First-principles data

Task: estimate the DFT (r2SCAN) result for a P-for-S substitution (P(S)) (next to 3 Sn) in S4 Se4 Sn3 W1 (space group #160) (substituted fraction x = 1/8) (remark: doubtful: the average over energy may be far from the value at the Fermi level itself, and can even change the other way).
Answer: density of states within about 0.4 eV of the Fermi level 0.413 states/eV per atom

Task: estimate the DFT (r2SCAN) result for ZrPd9Au2 (space group P4/mmm).
Answer: density of states within about 0.4 eV of the Fermi level 0.815 states/eV per atom

Q: What does hybrid DFT (HSE06) give for the (100) surface of GaAl4Sb5 (space group I-4m2) (8.7 Å film)?
A: The electron affinity is 3.89 eV.

Q: What does DFT (r2SCAN) give for Al1 B2 (space group #191)?
A: The lattice constant a is 2.994 Å, the lattice constant c is 3.255 Å, the density is 3.194 g/cm³, the mean distance to the nearest neighbour is 1.944 Å and the shortest distance between two atoms is 1.729 Å.
Experimentally, it has a = 3.005, c = 3.257 Å (C32) and a density of 3.17 g/cm³ (hexagonal, X-ray).

Q: What does EV93 give for a (0001)-oriented film of Ca (roughly 13 Å in thickness, outermost Ca sites occupied by Sr)?
A: The density of states within about 0.2 eV of the Fermi level is 1.427 states/eV per atom.

Task: estimate the r²SCAN+rVV10 result for the Cr1 Ti2 Zn1(110) surface (space group #123) (10.8 Å thick film).
Answer: surface energy 2.54 J/m2

Task: estimate the DFT (r2SCAN) result for Hf4ZrSnN8 (space group Amm2) (remark: doubtful: the cell and its end members may not have kept one structure).
Answer: energy of mixing from Hf2ZrN4 and Hf2SnN4 in the Cmcm structure -6.818 meV/atom

Q: What does DFT-PBEsol give for Bi3 Sr2 (space group #71)?
A: The formation energy is -0.74 eV/atom.